Calculations on Sc4Zr3TaN8 in R-3m with r²SCAN yield an ε_2 at 0.5 eV excluding the intraband (Drude) term of 26, an ε_2 at 0.75 eV excluding the intraband (Drude) term of 9.2, an ε_2 at 1 eV excluding the intraband (Drude) term of 17, an ε_2 at 1.25 eV excluding the intraband (Drude) term of 7.5, an ε_2 at 1.5 eV excluding the intraband (Drude) term of 3.8 and an ε_2 at 2 eV excluding the intraband (Drude) term of 1.3.
Calculations on intermetallic Rh2ZnAl in Pmma, No. 51 with r²SCAN yield an ε_2 at 3 eV excluding the intraband (Drude) term of 12 and an ε_2 at 5 eV excluding the intraband (Drude) term of 4.1.
Calculations on intermetallic CaAg2Zn10 in Fmmm, No. 69 with r²SCAN yield a 450 nm reflectance of 70 %, a 550 nm reflectance of 74 %, a 633 nm reflectance of 78 % and a 650 nm reflectance of 78 %.
With r²SCAN, we obtain for Hf4IrCu in Cmmm an average Ir Bader charge of -2.25 e and an average Cu Bader charge of -0.91 e.
Calculations on BaScO(AsO4) in C2/c, No. 15 with r²SCAN (remark: elastically unstable) yield an elastic constant C11 of 152 GPa, an elastic constant C12 of 47.3 GPa, an elastic constant C13 of 47.6 GPa, an elastic constant C22 of 213 GPa, an elastic constant C23 of 67.9 GPa and an elastic constant C33 of 168 GPa.
Calculations on the palladium tin telluride PdSnTe3 in C2/m, No. 12 with r2SCAN+rVV10 yield a Pd 4d PDOS per atom integrated over occupied states of 9.3, a band center ε_4d − E_VBM of occupied Pd states of -2.80 eV, a Sn 5s PDOS per atom integrated over occupied states of 1.4, a band center ε_5s − E_VBM of occupied Sn states of -8.15 eV, a Sn 5p PDOS per atom integrated over occupied states of 2.3 and a Te 5s PDOS per atom integrated over occupied states of 1.8.
Calculations on the yttrium scandium nitride YSc2N3 in Immm, No. 71 with HSE yield a theoretical lowest direct bandgap of 1.59 eV and a theoretical energy gap including spin-orbit interaction of 0.95 eV.
With r²SCAN, we obtain for Li3RhH6 in Pnma a NN Rh–H separation of 1.62 Å and a NN Li–H separation of 1.84 Å.
With r²SCAN, we obtain for BaLaMgTaO6 in F-43m, No. 216 a formation energy per atom of -3.33 eV/atom.
Calculations on Ni2PdPt8 in C2/m with r²SCAN yield a magnetic moment of 0.40 μB per atom.
With r2SCAN+rVV10, we obtain for C15H13N3O2 in Pc a mean C Bader volume of 11.0 Å3, a mean H Bader volume of 6.2 Å3, a mean O Bader volume of 16.3 Å3 and a mean N Bader volume of 11.7 Å3.
Calculations on the lanthanum platinum zinc germanide LaPtZnGe2 in P4/nmm, No. 129 with r²SCAN yield an ε_2 at 3 eV excluding the intraband (Drude) term of 16 and an ε_2 at 5 eV excluding the intraband (Drude) term of 7.2.
Calculations on the lanthanum silver oxide La3AgO in Pnma, No. 62 with r2SCAN+rVV10 yield an average La Bader charge of 1.09 e, an average Ag Bader charge of -1.80 e and an average O Bader charge of -1.46 e.
Calculations on the strontium cerium platinum oxide Sr2CePtO6 in P2_1/c, No. 14 with r²SCAN yield a NN Pt–O separation of 2.02 Å, a NN Ce–O separation of 2.21 Å and a NN Sr–O separation of 2.55 Å.
With r²SCAN, we obtain for Sc6RhZn3 in P21/m a Drude plasma energy ħΩ_p of 1.68 eV, an RMS Fermi velocity of 1.83 ×10⁵ m/s, a ρ·λ of 35.5 ×10⁻¹⁶ Ω m², a minimum plasma energy ħω_p of 1.42 eV, an ω_p,max of 1.90 eV and a ρλ product along the best axis of 28.9 ×10⁻¹⁶ Ω m².
With r²SCAN, we obtain for intermetallic Mg5In2 in Ibam, No. 72 an In 5s PDOS per atom integrated over occupied states of 1.6, an occupied In 5s band center relative to the Fermi level of -5.91 eV, an In 5p PDOS per atom integrated over occupied states of 3.9 and an occupied In 5p band center relative to the Fermi level of -2.37 eV.
With r²SCAN, we obtain for KTlTiF6 in P312 a main component V_zz of the EFG tensor at K of 2.57 ×10²¹ V/m², a (V_xx − V_yy)/V_zz at the K site of 0.00, a magnitude of e²qQ/h at the K site of 3.74 MHz, a position of the highest-frequency peak in the potassium NQR spectrum of 1.87 MHz, a main component V_zz of the EFG tensor at Tl of 1.95 ×10²¹ V/m² and a (V_xx − V_yy)/V_zz at the Tl site of 0.00.
With r²SCAN, we obtain for intermetallic Pt7Zn12 in Pbam, No. 55 a formation energy per atom of -0.54 eV/atom.
Calculations on TlAgSbTe3 in P2_1/m, No. 11 with r2SCAN+rVV10 yield a Drude plasma energy ħΩ_p of 1.89 eV, an RMS Fermi velocity of 3.25 ×10⁵ m/s, a ρ·λ of 47.5 ×10⁻¹⁶ Ω m², a minimum plasma energy ħω_p of 1.39 eV, an ω_p,max of 2.45 eV and a ρλ product along the best axis of 29.4 ×10⁻¹⁶ Ω m².
With r2SCAN+rVV10, we obtain for C6H11N2O4P in C2221 an O 2p PDOS per atom integrated over occupied states of 4.7, a band center ε_2p − E_VBM of occupied O states of -3.58 eV, a N 2p PDOS per atom integrated over occupied states of 4.1 and a band center ε_2p − E_VBM of occupied N states of -3.98 eV.
With r2SCAN+U, we obtain for CoMnAsO6 in C2/c, No. 15 a main component V_zz of the EFG tensor at Co of 18.5 ×10²¹ V/m², a (V_xx − V_yy)/V_zz at the Co site of 0.16, a magnitude of e²qQ/h at the Co site of 187 MHz, a position of the highest-frequency peak in the cobalt NQR spectrum of 40.0 MHz, a main component V_zz of the EFG tensor at Mn of 0.98 ×10²¹ V/m² and a (V_xx − V_yy)/V_zz at the Mn site of 0.53.
Calculations on the calcium copper germanide CaCu2Ge in P6_3/mmc, No. 194 with r²SCAN yield an electronic density of states at the Fermi level N(E_F) of 0.31 per eV per atom.
With r²SCAN, we obtain for intermetallic Ba3LaAu2Ga6 in P6/mmm, No. 191 a main component V_zz of the EFG tensor at Ba of 10.7 ×10²¹ V/m², a (V_xx − V_yy)/V_zz at the Ba site of 0.38, a magnitude of e²qQ/h at the Ba site of 60.9 MHz, a position of the highest-frequency peak in the barium NQR spectrum of 31.2 MHz, a main component V_zz of the EFG tensor at La of -3.57 ×10²¹ V/m² and a (V_xx − V_yy)/V_zz at the La site of 0.00.
With r²SCAN, we obtain for the scandium iron germanide ScFe4Ge2 in P4_2/mnm, No. 136 a max. atomic-sphere spin moment m_s of 2.60 μB and an energy by which the best altermagnetic configuration is favored over the best non-altermagnetic one of -95 meV per magnetic atom.